Simulation summary

At the r²SCAN level, NiPt₂Fe (P4/mmm) shows a magnetic moment of 1.19 μB per atom.
At the LAK level, spinel V₂MgO₄ (Fd3̄m) (remark: not the ground state) shows a magnetic moment of 0.57 μB per atom.